Calculated properties

strontium sulfoapatite (O$_{24}$P$_{6}$SSr$_{10}$), temperature: 300 K
functional: r²SCAN
phonon frequency at which cumulative κ$_{lat}$ reaches 50% of the total: 59 1/cm
phonon frequency at which cumulative κ$_{lat}$ reaches 90% of the total: 153 1/cm

FeS$_{6}$Ta$_{2}$ [Cm, No. 8], temperature: 300 K
functional: r2SCAN+rVV10
phonon frequency at which cumulative κ$_{lat}$ reaches 50% of the total: 50 1/cm
phonon frequency at which cumulative κ$_{lat}$ reaches 90% of the total: 107 1/cm

YRhO3 [Pnma], at 600 K
functional: r²SCAN
phonon frequency at which cumulative κ$_{lat}$ reaches 50% of the total: 80 1/cm
phonon frequency at which cumulative κ$_{lat}$ reaches 90% of the total: 410 1/cm

AlVO4 [Cmcm], at 300 K
functional: r²SCAN
phonon frequency at which cumulative κ$_{lat}$ reaches 50% of the total: 119 1/cm
phonon frequency at which cumulative κ$_{lat}$ reaches 90% of the total: 306 1/cm

Al$_{3}$O$_{7}$P [R3m, No. 160], temperature: 300 K
functional: r²SCAN
phonon frequency at which cumulative κ$_{lat}$ reaches 50% of the total: 103 1/cm
phonon frequency at which cumulative κ$_{lat}$ reaches 90% of the total: 296 1/cm

BaMgS$_{3}$Zn [Cmcm, No. 63], temperature: 300 K
functional: r²SCAN
phonon frequency at which cumulative κ$_{lat}$ reaches 50% of the total: 59 1/cm
phonon frequency at which cumulative κ$_{lat}$ reaches 90% of the total: 174 1/cm

BeTe$_{2}$Zn [Cm, No. 8], temperature: 300 K
functional: r2SCAN+rVV10
phonon frequency at which cumulative κ$_{lat}$ reaches 50% of the total: 39 1/cm
phonon frequency at which cumulative κ$_{lat}$ reaches 90% of the total: 94 1/cm

cadmium(II) oxide (CdO) [P3m1, No. 156], temperature: 300 K
functional: r²SCAN
phonon frequency at which cumulative κ$_{lat}$ reaches 50% of the total: 61 1/cm
phonon frequency at which cumulative κ$_{lat}$ reaches 90% of the total: 139 1/cm